Calculated properties

At the PBEsol level, the band of the bend of OH bonded to Si (the 3rd highest in wavenumber of 3 such; one mode per cell) at the reacting site after the step O-H* + Mo(NtBu)2(NMe2)2 → O-Mo(NtBu)2(NMe2)* + HNMe2 on α-cristobalite SiO2(101) surface with 4.9 single silanol groups per nm² (1.6 nm² surface cell) (remark: such values missed their lab check in r2SCAN+rVV10; the product may have lower forms; less sure, as it couples to atoms that were held) shows a wave number (harmonic) of 891 cm-1.

According to r2SCAN+rVV10, a gain peak (mostly the symmetric C-H stretch of CH3 bonded to O) in the infrared difference spectrum (after less before, reacting groups only, field normal to the surface, 20 cm-1 line width) of the step N-H* + Hf(OMe)4 → N-Hf(OMe)3* + MeOH on β-Si3N4(0001) with surface densities of 6.0 nm⁻² for NH2 and 6.0 nm⁻² for NH (1.5 nm² surface cell) (remark: such values missed their lab check in r2SCAN+rVV10; the product may have lower forms) has a wave number (harmonic) of 2932 cm-1.

At the PBEsol level, the band of the antisymmetric N-H stretch of NH2 bonded to Si (one mode per cell) at the reacting site after the step NH3(g) → NH2* + H* (at two bonded surface atoms (bare Si and bare Si)) on otherwise H-terminated Si(110) (1.3 nm² surface cell) (remark: the product may have lower forms) shows a wave number (harmonic) of 3485 cm-1.

At the r2SCAN+rVV10 level, the band of the bend of NH bonded to C and two Cu (mixed with the skeletal bend at CH bonded to two C; skeletal bend at C bonded to two C and N; the 4th highest in wavenumber of 4 such; one mode per cell) at the reacting site after the step aniline → NHPh* + H* (aniline dissociates at a bond to H) on bare Cu(111) (0.9 nm² cell) (remark: such values missed their lab check in r2SCAN+rVV10; the product may have lower forms) shows a wave number (harmonic) of 480 cm-1.

At the RPBE at r2SCAN's lattice level, the H interstitial complexed with a Na substitutional on Zn in zinc-blende ZnS [F-43m, no. 216] (charge 0, C3v symmetry, local vibrational mode: the 3rd highest of 8, 2-fold degenerate) shows a harmonic frequency calculated in the 64-atom host supercell with one k-point of 383 cm-1.

According to r2SCAN, the H interstitial complexed with a Fe substitutional on Ga in GaN (charge 0, Cs symmetry, local vibrational mode: the 2nd highest of 4, a bend or wag of H across its bond to N) has a wave number within the harmonic approximation of 883 cm-1 and a mode wavenumber in the harmonic approximation (one N 1.03 Å from the defect's H labelled as ¹⁵N rather than ¹⁴N) of 880 cm-1.

According to ωB97X-D3(BJ), gaseous NbI3⁻ (quartet, anion of: niobium triiodide) has a harmonic vibrational frequency of mode 1 of 6 (ascending order) of 34 cm-1, a harmonic vibrational frequency of mode 2 of 6 (ascending order) of 35 cm-1, a harmonic vibrational frequency of mode 3 of 6 (ascending order) of 45 cm-1, a harmonic vibrational frequency of mode 4 of 6 (ascending order) of 146 cm-1, a harmonic vibrational frequency of mode 5 of 6 (ascending order) of 239 cm-1 and a harmonic vibrational frequency of mode 6 of 6 (ascending order) of 239 cm-1.

According to PBEsol at r2SCAN's lattice, the N interstitial complexed with the H interstitial in 4H-SiC (4H polytype, charge +1, Cs symmetry, local vibrational mode: the 2nd highest of 5, a bend or wag of H across its bond to C) has a wave number within the harmonic approximation of 1443 cm-1.

At the PBEsol level, the band of the rock of SiH2 bonded to two Si (mixed with the wag of H bonded to two Si; motion of the slab's own bonds; the higher in wavenumber of 2 such; one mode per cell) at the reacting site after the step Si2H6(g) → Si2H5* + H* (at the two atoms of one dimer (bare Si and bare Si)) on clean Si0.75Ge0.25(001)-2×1 (2.4 nm² surface cell) (remark: the product may have lower forms) shows a wave number (harmonic) of 462 cm-1.

At the RPBE at r2SCAN's lattice level, a vacancy of O next to interstitial H in monoclinic HfO2 [P21/c] (charge -2, at a 4-fold site of O, C1 symmetry, local vibrational mode: the highest of 3) shows a wave number within the harmonic approximation of 1488 cm-1.

At the r2SCAN level, the H interstitial complexed with an In vacancy in InGaZnO4 [P2/m, no. 10] (Ga and Zn ordered in rows, charge -2, Cs symmetry, local vibrational mode: the 3rd highest of 3, a bend or wag of H across its bond to O) shows a wave number within the harmonic approximation of 829 cm-1 and a ¹⁸O-labelled mode wavenumber in the harmonic approximation (label replacing one ¹⁶O at 0.98 Å from the H of the defect) of 825 cm-1.

According to HSE06 at r2SCAN's lattice, C on O's site in beta-Ga2O3 [C2/m] (charge +4, at a 4-fold site of Ga and a 3-fold site of O, C1 symmetry, local vibrational mode: the 2nd highest of 3 found about its light atoms) (remark: its lab check passed, but had no case like this; further local modes may be missing) has a harmonic frequency calculated in the 80-atom host supercell with one k-point of 1528 cm-1.

According to PBEsol at r2SCAN's lattice, the H interstitial complexed with a Sc substitutional on Al in AlN (charge -1, Cs symmetry, local vibrational mode: the 3rd highest of 3) has a wave number within the harmonic approximation of 1253 cm-1.

At the r2SCAN+rVV10 level, the band of the Si-Si stretch of SiH2 bonded to two Si (mixed with the Si-Si stretch of SiH3 bonded to Si; motion of the slab's own bonds; one mode per cell) at the reacting site after the step Si2H6(g) → Si2H5* + H* (at the two atoms of one dimer (bare Si and bare Si)) on clean Si0.25Ge0.75(001)-2×1 (2.5 nm² cell) (remark: the product may have lower forms) shows a wave number (harmonic) of 471 cm-1 and a harmonic frequency with H replaced by D of 424 cm-1.

At the ωB97X-D3(BJ) level, gaseous Fe(NO)⁻ (triplet, anion of: nitrosyliron) shows a harmonic vibrational frequency of mode 1 of 4 (ascending order) of 108 cm-1, a harmonic vibrational frequency of mode 2 of 4 (ascending order) of 111 cm-1, a harmonic vibrational frequency of mode 3 of 4 (ascending order) of 391 cm-1 and a harmonic vibrational frequency of mode 4 of 4 (ascending order) of 1721 cm-1.

According to r2SCAN+rVV10, the band of the wag of SiH2 bonded to Cl and O (mixed with the scissor of SiH2 bonded to Cl and O; bend of OH bonded to two Al; one mode per cell) at the reacting site after the step O-H* + SiH2Cl2 → O-SiH2Cl* + HCl on hydroxylated α-Al2O3(0001), with 15.3 bridging OH per nm² (1.4 nm² cell) (remark: such values missed their lab check in r2SCAN+rVV10; the product may have lower forms) has a wave number (harmonic) of 918 cm-1 and a harmonic frequency with H replaced by D of 693 cm-1.

At the PBEsol level, the band of the symmetric Mo-O stretch of O bonded to Mo (one mode per cell) at the reacting site after the step Si-H* + MoO2Cl2 → Si-MoO2Cl* + HCl on (2×1)-reconstructed Si0.5Ge0.5(100) surface with each dimer atom capped by a single H (1.2 nm² surface cell) (remark: one random arrangement of the alloy; the product may have lower forms) shows a wave number (harmonic) of 995 cm-1.

According to HSE06 at r2SCAN's lattice, the H interstitial complexed with a Hf vacancy in hafnon (HfSiO4) (charge -1, C1 symmetry, local vibrational mode: the highest of 3 found about its light atoms, mainly a stretch of O-H) (remark: further local modes may be missing) has a wave number within the harmonic approximation of 3595 cm-1.

At the rev-vdW-DF2 level, the band of the bend of CH bonded to two C and Ru (the 6th highest in wavenumber of 7 such; 2 modes per cell) at the reacting site after the step aniline → NHPh* + H* (aniline dissociates at a bond to H) on clean Ru(0001) (1.0 nm² surface cell) (remark: such values missed their lab check in r2SCAN+rVV10; the product may have lower forms) shows an intensity-weighted band center in the harmonic approximation of 848 cm-1.

According to ωB97X-D3(BJ), gaseous RuH3 (name: ruthenium trihydride) has a harmonic vibrational frequency of mode 1 of 6 (ascending order) of 594 cm-1, a harmonic vibrational frequency of mode 2 of 6 (ascending order) of 738 cm-1, a harmonic vibrational frequency of mode 3 of 6 (ascending order) of 739 cm-1, a harmonic vibrational frequency of mode 4 of 6 (ascending order) of 2130 cm-1, a harmonic vibrational frequency of mode 5 of 6 (ascending order) of 2130 cm-1 and a harmonic vibrational frequency of mode 6 of 6 (ascending order) of 2218 cm-1.

At the ωB97X-D3(BJ) level, gaseous CFI2⁻ (singlet, anion of: fluorodiiodomethyl radical) shows a harmonic vibrational frequency of mode 1 of 6 (ascending order) of 87 cm-1, a harmonic vibrational frequency of mode 2 of 6 (ascending order) of 192 cm-1, a harmonic vibrational frequency of mode 3 of 6 (ascending order) of 239 cm-1, a harmonic vibrational frequency of mode 4 of 6 (ascending order) of 470 cm-1, a harmonic vibrational frequency of mode 5 of 6 (ascending order) of 475 cm-1 and a harmonic vibrational frequency of mode 6 of 6 (ascending order) of 975 cm-1.

At the ωB97X-D3(BJ) level, gaseous RhClBr (name: bromochlororhodium) shows a harmonic vibrational frequency of mode 1 of 4 (ascending order) of 58 cm-1, a harmonic vibrational frequency of mode 2 of 4 (ascending order) of 59 cm-1, a harmonic vibrational frequency of mode 3 of 4 (ascending order) of 264 cm-1 and a harmonic vibrational frequency of mode 4 of 4 (ascending order) of 408 cm-1.

At the PBEsol level, the band of the antisymmetric Hf-N stretch of N bonded to two C and Hf (mixed with the rock of CH3 bonded to N; one mode per cell) at the reacting site after the step Ge-H* + Hf(NEtMe)4 → Ge-Hf(NEtMe)3* + HNEtMe on hydrogen-terminated germanium (100)-(2×1) with one hydrogen atom at each end of every dimer (1.3 nm² surface cell) (remark: the product may have lower forms) shows a wave number (harmonic) of 503 cm-1.

According to RPBE at r2SCAN's lattice, a C substitutional on O complexed with an Al substitutional on Zr in monoclinic ZrO2 (charge +3, at a 3-fold site of O, C1 symmetry, local vibrational mode: the 2nd highest of 3, mainly a stretch of O-C) (remark: its lab check passed, but had no case like this) has a wave number within the harmonic approximation of 1258 cm-1.